Computed values

| formula | space group | method | remark | energy of mixing from Cd2V2O7 and Zn2V2O7 in the C2/m structure [meV/atom] |
|---|---|---|---|---|
| ZnCdV₂O₇ | C2 | LDA | doubtful: the cell and its end members may not have kept one structure | 8.248 |